Computed values

With r2SCAN+rVV10, we obtain for the band of the symmetric C-H stretch of CH3 bonded to Si (2 modes per cell) at the reacting site after the step O-H* + SiMe2(NMe2)2 → O-SiMe2(NMe2)* + HNMe2 on hydroxylated α-Al2O3(0001) (15.3 bridging OH/nm²) (1.4 nm² supercell) (remark: not checked against measurements; the product may have lower forms) an IIR per cell (E ⊥ surface) of 5.2 km/mol.

Calculations on the band of the bend of OH bonded to Si (mixed with the Si-O stretch of OH bonded to Si; motion of the slab's own bonds; the 3rd highest in wavenumber of 3 such; one mode per cell) at the reacting site before the step O-H* + O-SiMe2(NMe2)* → (O)2SiMe2* + HNMe2 (earlier: SiMe2(NMe2)2 binds at O-H and loses NMe2 as HNMe2) on amorphous SiO2 with 4.1 OH per nm² (1.5 nm² cell) with DFT-PBEsol (remark: not checked against measurements; one small patch, and a learned potential made the glass) yield an IIR per cell (E ⊥ surface) of 0.1 km/mol.

Calculations on the band of the bend of SiH bonded to Cl and two Si (the lower in wavenumber of 2 such; one mode per cell) at the reacting site before the step Cl* + H* → HCl(g) (with one atom from each of two neighbouring top atoms that aren't dimerised (SiH-Cl and GeH-H); each site atom also has an outer H) on Si(001)-(2×1) surface terminated with hydrogen except at the reaction site (2.4 nm² supercell) with DFT-PBEsol (remark: not checked against measurements) yield an IIR per cell (E ⊥ surface) of 0.0 km/mol.

Calculations on the band of the Si-H stretch of SiH3 bonded to Si (the higher in wavenumber of 2 such; one mode per cell) at the reacting site after the step SiH4(g) → SiH3* + H* (at an atom of a step's edge and the lower terrace's nearest (bare Si and bare C); with very narrow terraces) on otherwise H-covered 4H-SiC(000-1) with bilayer steps (2.6 nm² supercell) with DFT-PBEsol (remark: not checked against measurements; the product may have lower forms; rough, from few k-points) yield an infrared intensity per cell, sum of the two in-plane polarizations of 180 km/mol.

Calculations on the band of the wag of SiH2 bonded to two Si (mixed with the twist of SiH2 bonded to two Si; one mode per cell) at the reacting site after the step Si2H6(g) → Si2H5* + H* (at the two atoms of one dimer (bare Si and bare Si)) on clean Si0.75Ge0.25(001)-2×1 (2.4 nm² supercell) with DFT-PBEsol (remark: not checked against measurements; the product may have lower forms) yield an IIR per cell (E ⊥ surface) of 0.8 km/mol.

With rev-vdW-DF2, we obtain for the band of the symmetric Si-C stretch of CH3 bonded to Si (mixed with the wag of NH2 bonded to Al; one mode per cell) at the reacting site after the step N-H* + SiMe3(NMe2) → N-SiMe3* + HNMe2 on AlN(10-10), with one NH2 on each top Al and one H on each top N (0.9 nm² cell) (remark: not checked against measurements; the product may have lower forms; less sure, as it couples to atoms that were held) an IIR per cell (E ⊥ surface) of 1.2 km/mol.

With rev-vdW-DF2, we obtain for the band of the N-H stretch of weakly hydrogen-bonded NH bonded to two Si (mixed with the antisymmetric N-H stretch of NH2 bonded to Hf and Si; one mode per cell) at the reacting site after the step N-H* + Hf(NMe2)4 → N-Hf(NMe2)3* + HNMe2 on β-Si3N4(0001) with 6.0 NH2/nm² and 6.0 NH/nm² (1.5 nm² supercell) (remark: not checked against measurements; the product may have lower forms) an IIR per cell (E ⊥ surface) of 2.3 km/mol.

With rev-vdW-DF2, we obtain for the band of the torsion of OH bonded to Ga (one mode per cell) at the reacting site after the step H2O(g) → OH* + H* (at two bonded surface atoms (bare Ga and bare N)) on clean GaN(10-10) (1.3 nm² supercell) (remark: not checked against measurements; the product may have lower forms) an IIR per cell (E ⊥ surface) of 0.0 km/mol.